Simulation summary

Q: What does DFT (r2SCAN) give for a Zn atom (neighbours O at 1.93, 1.95 and 2.06 Å; H at 1.61 Å; nearest metal Zn at 2.58 Å; 1.61 Å from the defect) at an O vacancy holding two H (charge 0; as two H on metals; the missing O was bonded to 2 Ga and 1 Zn; nearest metals Ga at 1.7 Å, Ga at 2.9 Å, Ga at 3.1 Å, Zn at 3.6 Å and Ga at 3.7 Å) in Ga-Zn-O in the amorphous phase (Ga:Zn at. ratio 1:1) (remark: not checked against measurements; a learned potential made the glass; includes a lasting rearrangement of the glass; with the core hole its sign may differ)?
A: The Zn 1s BE shift (initial state only) vs. mean Zn BE of the defect-free film is 0.30 eV and the initial-state ΔBE(Zn 1s) vs. the same atom without the defect is -0.46 eV.

Q: What does r2SCAN+rVV10 + harmonic transition-state theory on rescaled rev-vdW-DF2 geometries and vibrations give for H migration (outward) at Mo3Si(110) (Si termination) (adsorbed hydrogen at 10.3 atoms/nm² (7 per cell), the least strongly bound atom going from its preferred site ≤2.15 Å deep to its preferred surface site, co-adsorbates left on the surface, classical hopping without tunneling) (remark: not checked against measurements; a lower route may have been missed)?
A: The log₁₀(k/s⁻¹) at 200 °C is 9.2, the log₁₀(k/s⁻¹) at 300 °C is 9.9 and the log₁₀(k/s⁻¹) at 400 °C is 10.4.

Task: estimate the RPBE on rescaled r2SCAN geometries result for an iodine interstitial defect in Ni2Al3 in P-3m1, trigonal (host Al forced off its site and replaced there by I, exposed to 1 bar I2 gas, compound formation suppressed) (remark: not checked against measurements; the lowest interstitial has a host atom off its site, which may take a high barrier to reach; in the undisturbed crystal it would dissolve less, bind to vacancies much more strongly and perhaps move faster).
Answer: common logarithm of the equilibrium I-to-host atom ratio in solid solution at 100 °C -63.8, common logarithm of the equilibrium I-to-host atom ratio in solid solution at 400 °C -37.2 and common logarithm of the equilibrium I-to-host atom ratio in solid solution at 800 °C -24.8

Q: What does hybrid DFT (HSE06) give for Be on Ga's site next to Ca on Ga's site in wurtzite GaN in P63mc (net spin 1 μB at charge +1 and 0 μB at charge 0) (remark: from an extrapolated curve; such values missed their lab check)?
A: The E(q = +1, R_eq of q = 0) − E(q = +1, R_eq of q = +1) is 0.92 eV and the Huang–Rhys S of the final charge state +1 after a vertical transition at the geometry of charge state 0 is 18.

Task: estimate the r2SCAN molecular dynamics result for one impact of a neutral 5 eV Cl atom on monolayer WS2 (incident along the normal, aimed at a point 0.1 Å from the highest W atom, on a line that passes 1.77 Å from S at the top and 1.80 Å from S at the top, slab at 0 K) (remark: one trajectory, not a mean).
Answer: max. Cl depth relative to the highest host atom (positive below, negative above) -1.14 Å, minimum projectile–S separation during the impact 2.10 Å, minimum projectile–W separation during the impact 2.74 Å, maximum recoil energy of any S target atom 0.70 eV and maximum recoil energy of any W target atom 0.22 eV

Task: estimate the DFT (r2SCAN) result for a defect pair of beryllium replacing indium and nitrogen replacing phosphorus in cubic InP in F-43m, cubic (most stable geometry for each charge state) (remark: the pair may not be bound).
Answer: lowest principal value of the force dipole tensor at defect charge q = -1, Fermi level at the top of the valence band (positive when it dilates the crystal) -23.8 eV, elastic dipole tensor, middle principal component, q = -1, E_F at VBM, positive if the defect expands the lattice -20.5 eV and largest eigenvalue of the defect force-dipole tensor at charge -1, with the Fermi level at the valence band edge (positive when the defect expands the lattice) -20.5 eV

Task: estimate the ωB97M-V/SMD//B3LYP-D4 result for the aqueous cleavage of the Si-Si bond of SiH(OH)-Si on an edge of a ten-atom cage cut from silicon and capped with H, as on a (100) face (a cluster model of silicon) by NH2O⁻ (3 further explicit waters, etchant at 1 mol/L, associative path) (remark: this method missed its lab check; the change with temperature is unreliable).
Answer: Gibbs free energy of activation ΔG‡ at 80 °C for the greatest climb from the reactants or any previously reached minimum 43.3 kJ/mol and log₁₀(k_TST/s⁻¹) per bond (80 °C, [etchant] = 1 M) 6.5

Q: What does PBE0-D3(BJ)//ωB97X-D3(BJ) give for the vapor-phase ligand metathesis of WO(CH3)3Cl with Al(CH3)3 giving WO(CH3)4 and Al(CH3)2Cl (remark: not checked against measurements; the saddle lies below the separated products)?
A: The H(TS) − H(separated reactants) at 298 K on the singlet (S = 0) surface is -39.8 kJ/mol.